DFT results

| Crystal | System | Functional | Remark | Result |
|---|---|---|---|---|
| alpha-cristobalite SiO<sub>2</sub> (101) surface, single silanol coverage 4.9 /nm² | reaction O-Si(nPr)Cl2* + H2O → O-SiCl2(OH)* + C3H8 (co-reactant's ligand exchange; following O-H* + Si(nPr)Cl3 → O-Si(nPr)Cl2* + HCl; the grafted Si is bonded to one O of the surface), 1.63 nm² surface cell | r2SCAN+rVV10 | - | d(H–C) at the TS (bond formed) 1.39 Å; d(Si–O) at the TS (bond formed) 1.72 Å; d(O–H) at the TS (bond cleaved) 1.23 Å; d(Si–C) at the TS (bond cleaved) 2.12 Å; lower bound on the size of the imaginary frequency along the reaction coordinate at the TS 1303 cm-1 |
| β-phase Si<sub>3</sub>N<sub>4</sub>(0001) covered by 6.0 OH and 6.0 NH per nm² | reaction O-H* + Ru(tmm)(CO)3 → O-Ru(CO)3(tmm·H)* (Ru(tmm)(CO)3 = tricarbonyl(trimethylenemethane)ruthenium), 1.50 nm² supercell | r2SCAN+rVV10 | the slab has a lower form | d<sub>TS</sub>(H–C) of the bond formed in the reaction 1.27 Å; d<sub>TS</sub>(Ru–O) of the bond formed in the reaction 3.11 Å; d<sub>TS</sub>(O–H) of the bond cleaved in the reaction 1.52 Å; lower bound for the imaginary normal-mode frequency of the first-order saddle point 490 cm-1; zero-point correction to the TS energy referenced to the separated reactants -0.10 eV |
| biaxially strained (+1.5%) GaN(0001) with H termination outside the reaction site | reaction NH3(g) + CH3* → NH2* + CH4(g) (exchange with a surface group; the molecule's H atom bonds to the surface group's C atom, and the rest of the molecule stays on the surface) at a surface Ga atom, fractional H surface coverage 0.75, Ga-H at a neighbouring site, slab supercell with 1.08 nm² surface area per side | r2SCAN+rVV10 | - | d(H–C) at the TS (bond formed) 1.27 Å; d(N–H) at the TS (bond cleaved) 1.55 Å; d(Ga–C) at the TS (bond cleaved) 2.24 Å; lower bound on the size of the imaginary frequency along the reaction coordinate at the TS 849 cm-1 |
| AlN(0001) surface terminated by NH<sub>2</sub> on three quarters of the top Al and by NH<sub>3</sub> on the remaining quarter | reaction N-H* + HfCp(NMe2)3 → N-Hf(NMe2)3* + CpH (HfCp(NMe2)3 = (cyclopentadienyl)tris(dimethylamido)hafnium), 1.00 nm² supercell | r2SCAN+rVV10 | the polar slab has an unscreened field | d<sub>TS</sub>(H–C) of the bond formed in the reaction 1.40 Å; d<sub>TS</sub>(Hf–N) of the bond formed in the reaction 2.43 Å; d<sub>TS</sub>(N–H) of the bond cleaved in the reaction 1.37 Å; lower bound for the imaginary normal-mode frequency of the first-order saddle point 1213 cm-1 |
| a-TiO<sub>2</sub> (4.1 OH/nm²) after the reaction O-H* + Ru(EtCp)2 → O-Ru(EtCp)* + EtCpH | reaction Ru(EtCp)* + H2 → RuH* + EtCpH, 1.46 nm² supercell | r2SCAN+rVV10 | one patch of a glass that a learned potential made; the saddle may be that of another motion | d<sub>TS</sub>(H–C) of the bond formed in the reaction 1.17 Å; d<sub>TS</sub>(Ru–H) of the bond formed in the reaction 1.65 Å; interatomic H–H distance at the TS for a bond that breaks 3.19 Å; lower bound for the imaginary normal-mode frequency of the first-order saddle point 1259 cm-1 |
| amorphous Al2O3 with 7.2 OH per nm² | reaction O-H* + HfCp2Me2 → O-Hf(C5H5)2Me* + CH4 (HfCp2Me2 = bis(cyclopentadienyl)dimethylhafnium), 1.11 nm² cell | r2SCAN+rVV10 | one patch of a glass that a learned potential made; the slab has a lower form | d<sub>TS</sub>(H–C) of the bond formed in the reaction 1.49 Å; d<sub>TS</sub>(Hf–O) of the bond formed in the reaction 2.15 Å; d<sub>TS</sub>(O–H) of the bond cleaved in the reaction 1.14 Å; d<sub>TS</sub>(Hf–C) of the bond cleaved in the reaction 2.63 Å; lower bound for the imaginary normal-mode frequency of the first-order saddle point 867 cm-1; zero-point correction to the TS energy referenced to the separated reactants 0.00 eV |
| otherwise clean (001) surface of GaAs in the β2(2×4) structure | reaction PH3(g) + CH3* → PH2* + CH4(g) (exchange with a surface group; the molecule's H atom bonds to the surface group's C atom, and the rest of the molecule stays on the surface) at a surface Ga atom at the trench's edge, H* on an As next to the site, 2.55 nm² cell | r2SCAN+rVV10 | - | d(H–C) at the TS (bond formed) 1.37 Å; d(P–H) at the TS (bond cleaved) 1.84 Å; d(Ga–C) at the TS (bond cleaved) 2.20 Å; lower bound on the size of the imaginary frequency along the reaction coordinate at the TS 1195 cm-1 |
| H-terminated Si(100)-(2×1), one H per surface dimer atom | reaction Si-H* + HfCp2Cl2 → Si-Hf(C5H5)Cl2* + CpH (HfCp2Cl2 = dichlorobis(cyclopentadienyl)hafnium), 1.18 nm² supercell | r2SCAN+rVV10 | - | d<sub>TS</sub>(H–C) of the bond formed in the reaction 1.30 Å; d<sub>TS</sub>(Hf–Si) of the bond formed in the reaction 2.96 Å; d<sub>TS</sub>(Si–H) of the bond cleaved in the reaction 2.26 Å; lower bound for the imaginary normal-mode frequency of the first-order saddle point 244 cm-1 |
| bare Ru(0001) slab | reaction C6H17N2Si* + H2O → SiMe2(NMe2)2 + OH* at a full inhibitor layer of bis(dimethylamino)dimethylsilane (bound by SiMe2(NMe2)2 → SiC6H17N2* + ½ H2; 1.9 per nm²), 1.57 nm² supercell | r2SCAN+rVV10 | the reference surface relaxed to a lower form | d<sub>TS</sub>(H–C) of the bond formed in the reaction 1.39 Å; d<sub>TS</sub>(O–H) of the bond cleaved in the reaction 1.23 Å; d<sub>TS</sub>(C–Ru) of the bond cleaved in the reaction 2.42 Å; shorter of the two scissile nitrogen–ruthenium bond distances at the transition state 2.32 Å; longer of the two scissile N–Ru bond lengths in the TS geometry 2.34 Å; lower bound for the imaginary normal-mode frequency of the first-order saddle point 1229 cm-1 |
| amorphous HfO<sub>2</sub> with 6.7 OH per 100 Å² of surface | reaction O-H* + HfCp2Me2 → O-Hf(C5H5)2Me* + CH4 (HfCp2Me2 = bis(cyclopentadienyl)dimethylhafnium), 1.19 nm² supercell | r2SCAN+rVV10 | one patch of a glass that a learned potential made | d<sub>TS</sub>(H–C) of the bond formed in the reaction 1.52 Å; d<sub>TS</sub>(Hf–O) of the bond formed in the reaction 2.18 Å; d<sub>TS</sub>(O–H) of the bond cleaved in the reaction 1.11 Å; d<sub>TS</sub>(Hf–C) of the bond cleaved in the reaction 2.63 Å; lower bound for the imaginary normal-mode frequency of the first-order saddle point 505 cm-1; zero-point correction to the TS energy referenced to the separated reactants -0.01 eV |